First-principles data

Calculations on a neutral Ag vacancy defect (5-fold site) in tetragonal La<sub>2</sub>Ag<sub>3</sub>InAl<sub>4</sub> [P-4m2] (30-atom supercell) with DFT (r2SCAN) yield a mean outward displacement of first-shell atoms from the defect site of -0.554 Å and a maximum change in position of a host atom of 2.029 Å.
Calculations on the (001) surface of orthorhombic TiMnSb [Pnma] (slab thickness = 11.7 Å) with DFT (PBEsol) yield a mean density of states in a window of roughly ±0.2 eV centred on E<sub>F</sub> of 0.716 states/eV per atom, a near-E<sub>F</sub> spin polarization of -30.30 % and a highest spin magnetic moment among all atomic sites of 3.728 μB.
With hybrid DFT (HSE06), we obtain for tetragonal Be<sub>12</sub>W [I4/mmm] a mean density of states in a window of roughly ±0.4 eV centred on E<sub>F</sub> of 0.114 states/eV per atom.
With hybrid DFT (HSE06), we obtain for Au7AgIn6Sn2 [Pmm2] a mean density of states in a window of roughly ±0.4 eV centred on E<sub>F</sub> of 0.287 states/eV per atom.
With DFT-LDA, we obtain for the (010) surface of orthorhombic Y<sub>4</sub>ZnGa<sub>3</sub> [Imm2] (slab thickness = 10.7 Å) (remark: doubtful: it includes the strain energy of another functional's geometry) an E<sub>surf</sub> of 1.43 J/m².
With optB88-vdW, we obtain for tetragonal Mg<sub>4</sub>VO<sub>5</sub> [I4/m] (remark: not the ground state) a magnetic moment of 0.30 μB/atom.
With OFR2, we obtain for orthorhombic Al<sub>2</sub>In<sub>2</sub>PAsSb<sub>2</sub> [Amm2] a harmonic average of the effective mass of holes over crystal directions of 0.131 m0 and a mixing enthalpy with respect to Amm2 Al<sub>4</sub>PAsSb<sub>2</sub> and Amm2 In<sub>4</sub>PAsSb<sub>2</sub> of 8.204 meV/atom.
Calculations on a substitutional Co impurity at the Ge site in orthorhombic magnesium germanium nitride [Pna2<sub>1</sub>] (1 in every 8 substituted) with DFT (PBEsol) (remark: doubtful) yield an energy of substitution of 3.53 eV.
Calculations on the (001) surface of tetragonal IrCo<sub>8</sub> [I4/mmm] (slab thickness = 5.3 Å) with DFT (r2SCAN) yield a mean density of states in a window of roughly ±0.2 eV centred on E<sub>F</sub> of 0.659 states/eV per atom, a near-E<sub>F</sub> spin polarization of -64.63 % and a highest spin magnetic moment among all atomic sites of 2.089 μB.
Calculations on the (110) surface of tetragonal Ti<sub>4</sub>TaAl<sub>5</sub> [P4/mmm] (slab thickness = 7.9 Å) with hybrid DFT (HSE06) yield an electron work function of 4.10 eV.
With DFT (PBEsol), we obtain for a neutral Rh vacancy in RhSi2 [Cmce] (48-atom cell, Si-rich) (remark: doubtful) a formation energy E<sub>f</sub> of 1.17 eV.
Calculations on a neutral Ag vacancy defect (site 4 of 4) in trigonal Ag<sub>4</sub>CuIn [P3m1] (24-atom supercell, elemental reference states) with r²SCAN+SOC (remark: doubtful: it includes the strain energy of another functional's geometry) yield a formation energy E<sub>f</sub> of 0.89 eV.
Calculations on a neutral In vacancy defect in tetragonal In<sub>4</sub>N<sub>2</sub>PAs [P-42m] (32-atom supercell) with DFT (r2SCAN) yield a mean outward displacement of first-shell atoms from the defect site of -0.173 Å and a maximum change in position of a host atom of 0.864 Å.
With HISS, we obtain for MgNi6Ge6 [P6/mmm] a mean density of states in a window of roughly ±0.4 eV centred on E<sub>F</sub> of 0.309 states/eV per atom.
With AK13, we obtain for a substitutional Al impurity at the B site in rhombohedral MnB<sub>2</sub>TiO<sub>6</sub> [R-3] (Al doping level: 12.5%) a theoretical largest spacing between adjacent energy levels near the Fermi level of 1.735 eV and a theoretical energy of the lowest unoccupied state relative to the highest occupied state of 1.735 eV.
Calculations on a neutral Pt-on-Cu antisite in rhombohedral Pt<sub>3</sub>Cu<sub>2</sub> [R-3m] (35-atom supercell) with DFT (r2SCAN) yield a mean density of states in a window of roughly ±0.4 eV centred on E<sub>F</sub> of 0.788 states/eV per atom.
With MVS, we obtain for TiPt2Al4 [R-3m] a mean density of states in a window of roughly ±0.2 eV centred on E<sub>F</sub> of 0.495 states/eV per atom, a near-E<sub>F</sub> spin polarization of 66.92 % and a highest spin magnetic moment among all atomic sites of 0.735 μB.
With vdW-DF3-opt1, we obtain for tetragonal BeCdSn<sub>2</sub>P<sub>4</sub> [I-4] a volume per atom of 22.3 Å3/atom.
With rMS-RPBEl, we obtain for orthorhombic Nb<sub>8</sub>RuAl<sub>3</sub>C<sub>4</sub> [Imm2] a mean density of states in a window of roughly ±0.4 eV centred on E<sub>F</sub> of 0.401 states/eV per atom.
With HISS, we obtain for the (100) surface of orthorhombic NbW<sub>4</sub>Mo [Cmm2] (slab thickness = 9.5 Å) (remark: doubtful: it includes the strain energy of another functional's geometry) an E<sub>surf</sub> of 4.31 J/m².
Calculations on a neutral Ba self-interstitial in hexagonal BaSrPt<sub>8</sub>B<sub>2</sub> [P6/mmm] (36-atom supercell, elemental reference states) with hybrid DFT (HSE06) (remark: doubtful: it includes the strain energy of another functional's geometry) yield a formation energy E<sub>f</sub> of 3.83 eV.
Calculations on a substitutional Pd impurity at the Sn site in A15 V<sub>3</sub>Sn (1 in every 8 substituted) with hybrid DFT (HSE06) yield an energy of substitution of 0.50 eV.
Calculations on a neutral Mo vacancy defect (site 3 of 3) in monoclinic Nb<sub>6</sub>Mo<sub>5</sub>Al [C2/m] (24-atom supercell, elemental reference states) with optB88-vdW (remark: doubtful: it includes the strain energy of another functional's geometry) yield a formation energy E<sub>f</sub> of 2.43 eV.
Calculations on a substitutional As impurity at the Ge site (site 1 of 5) in triclinic Sn<sub>4</sub>Si<sub>4</sub>C<sub>3</sub>Ge<sub>5</sub> [P1] (1 in every 10 substituted) with DFT (r2SCAN) yield a mean density of states in a window of roughly ±0.4 eV centred on E<sub>F</sub> of 0.141 states/eV per atom.